DFT results

Task: estimate the DFT-PBEsol result for the (11-20) surface plane of CsHgBiF6 in No. 149 (12.5-Å-thick slab).
Answer: E_vac − E_CBM 3.24 eV

Task: estimate the DFT-PBEsol result for the Rh_Co defect in L12 TiCo3 in No. 221 (1 in every 24 substituted).
Answer: ΔE_sub -0.35 eV

Q: What does MACE-MPA-0 (machine-learned potential) give for the (100) surface plane of Zr2PdZn2 in No. 127 (10.0-Å-thick slab)?
A: The surface formation energy is 1.38 J/m².

Task: estimate the DFT-HSE06 result for the Ac_i (q = 0) defect in NaAcTe2 in No. 166 (supercell size: 28 atoms).
Answer: maximum local spin moment 0.248 Bohr magnetons

Q: What does MACE-MPA-0 (machine-learned potential) give for Pd8CdAu7Bi2 in No. 8?
A: The Voigt–Reuss–Hill shear modulus is 24.15 GPa, the polycrystalline Young's modulus (Hill) is 67.92 GPa, the largest normal-mode wavenumber at the simulation cell's Brillouin-zone center is 148.1 1/cm, the Pd4Au4Bi–Pd4Cd4Bi mixing energy (I4/mmm endmembers as reference) is -14.61 meV per atom, the Poisson's ratio (Hill) is 0.406 and the longitudinal wave speed c_L in a polycrystal is 3.281 km/s.

Q: What does DFT-HSE06 give for the (11-20) surface plane of Y2SnC in No. 166 (5.4-Å-thick slab)?
A: The DOS near E_F (about ±0.2 eV) is 0.217 states/eV per atom.

Q: What does DFT (LDA) give for the V_Ir (q = 0) defect in IrCuO4 in No. 109 (relative to the pure elements, supercell of 24 atoms) (remark: doubtful: it includes the strain energy of another functional's geometry)?
A: The ΔE_f is 7.93 eV.

Task: estimate the vdW-DF-cx result for the Sb_Sn (q = 0) defect in Pd3AuSn2Sb6 in No. 148 (relative to the pure elements, supercell of 24 atoms) (remark: doubtful: it includes the strain energy of another functional's geometry).
Answer: ΔE_f -0.07 eV

Q: What does PET-OMAD-S (machine-learned potential) give for BaPd2InGe in No. 129?
A: The formation enthalpy is -0.66 eV/atom.

Task: estimate the DFT-r2SCAN result for the (100) surface plane of WVO4 in No. 31 (7.0-Å-thick slab).
Answer: mean NN distance 1.833 Å, slab thickness between the outermost nuclei 7.446 Å and minimum nearest-neighbour distance 1.722 Å

Q: What does r2SCAN+D4+SOC give for the (110) surface of BaZnOS in Pca21 (10.2 Å film)?
A: The IP is 4.37 eV.

Task: estimate the DFT-PBEsol result for the B_i (q = 0) defect in BaCa4Zn in No. 123 (supercell size: 24 atoms).
Answer: DOS near E_F (about ±0.4 eV) 1.121 states/eV per atom

Task: estimate the DFT-HSE06 result for Ni2SnSb in Pbcm.
Answer: DOS near E_F (about ±0.4 eV) 0.376 states/eV per atom

Task: estimate the DFT-r2SCAN result for the Nb_Zn defect (site 4 of 5) in 15R-zinc sulphide (Nb doping level: 20%) (remark: doubtful: the moment doesn't fit the electron count, so bands are partly filled on this k-mesh).
Answer: theoretical largest gap near E_F 0.814 eV and theoretical E_LUMO − E_HOMO 0.000 eV
Experiment gives undoped ZnS (phase not stated) a band gap of 3.54 eV (bulk).

Q: What does PET-MAD-S 1.6 (machine-learned potential) give for AgInSn in No. 216?
A: The V/N is 24.7 A^3/atom.

Q: What does vdW-DF-cx give for InGaAl4P2Sb4 in No. 8?
A: The hole effective mass (harmonic mean over directions) is 0.162 m0.